AuAl₅S₈ (F4̄3m) (T = 300 K) was studied in r²SCAN, where its lattice thermal conductivity equals 2.1 W/(m K), its isotopically pure lattice thermal conductivity equals 2.1 W/(m K), its lattice thermal conductivity in 100 nm grains equals 1.9 W/(m K), its lattice thermal diffusivity equals 1.1 mm²/s, its isochoric heat capacity equals 1.94 MJ/(m³ K) and its heat capacity weighted anharmonic linewidth percent of frequency equals 2.7. Within HSE06 + spin-orbit coupling, electrons in the conduction band of indium sulphide (In₂S₃) (Cmc2₁) is found to have a highest power factor over relaxation time (300 K) of 1.7 ×10¹⁰ W/(m K² s), a highest power factor over relaxation time (600 K) of 4.6 ×10¹⁰ W/(m K² s) and a highest power factor over relaxation time (900 K) of 7.7 ×10¹⁰ W/(m K² s). BaLaSi₄N₇ (P6₃mc) (T = 600 K) was studied in r²SCAN, where its lattice thermal conductivity equals 2.1 W/(m K), its isotopically pure lattice thermal conductivity equals 2.1 W/(m K), its lattice thermal conductivity in 100 nm grains equals 1.8 W/(m K), its lattice thermal diffusivity equals 0.73 mm²/s, its isochoric heat capacity equals 2.81 MJ/(m³ K) and its heat capacity weighted anharmonic linewidth percent of frequency equals 4.1. Within r2SCAN+rVV10 and r2SCAN, ZnInGaTe2Se2 (C2) (remark: signs depend on the cell's orientation) is found to have a piezoelectric strain coefficient (d34) of 2.2 pC/N and a piezoelectric strain coefficient (d36) of -2.4 pC/N. Cs₂Ba₂(CO₃)₃ (I2₁3) was studied in r²SCAN, where its strongest infrared line equals 1400 cm-1, its strongest infrared line's intensity equals 4813 km/mol, its total infrared intensity equals 9818 km/mol and its highest polar longitudinal frequency equals 1484 cm-1. nickel thiogallate (NiGa₂S₄) (C2) (T = 300 K) was studied in r²SCAN, where its lattice thermal conductivity within one 100 nm grain (a) equals 2.4 W/(m K), its lattice thermal conductivity within one 100 nm grain (b) equals 2.6 W/(m K) and its lattice thermal conductivity within one 100 nm grain (c) equals 3.2 W/(m K). Electrons in the conduction band of barium metasilicate (BaSiO₃) (C2/c) was studied in r2SCAN + spin-orbit coupling, where its Seebeck coefficient at 900 K (doping 1e+18 per cm³) equals -541 μV/K, its Seebeck coefficient at 900 K (doping 1e+19 per cm³) equals -345 μV/K and its Seebeck coefficient at 900 K (doping 1e+20 per cm³) equals -161 μV/K. Within r²SCAN, Y2PSe (R-3m) is found to have a superconducting temperature at other mu star (0.10) of 0.00 K and a superconducting temperature at other mu star (0.16) of 0.00 K. Sr6CuRu2O12 (C2/m) (at 300 K) was studied in r²SCAN, where its lattice thermal conductivity (a) equals 2.0 W/(m K), its lattice thermal conductivity (b) equals 2.7 W/(m K) and its lattice thermal conductivity (c) equals 2.6 W/(m K). Within r²SCAN, LaAg₂ (Imma) is found to have a highest phonon frequency of 155 cm-1, a mean phonon frequency of 89 cm-1, a Debye temperature of the mean phonon frequency of 171 K, a widest phonon gap of 0 cm-1, a zero point energy of 16.6 meV/atom and an isochoric specific heat at 298 K of 0.207 J/(g K). La2MgS4 (Pnma) (at 600 K) was studied in r2SCAN+rVV10, where its cubic forces at classical thermal displacements percent of harmonic equals 28, its four phonon percent of heat carrying phonons scattering equals 13 and its tunnelling percent of conductivity equals 18. Within r²SCAN, Nd₃NiAlS₇ (P6₃) is found to have a nearest neighbours (Al–S) of 2.22 Å, a nearest neighbours (Ni–S) of 2.44 Å and a nearest neighbours (Nd–S) of 2.84 Å.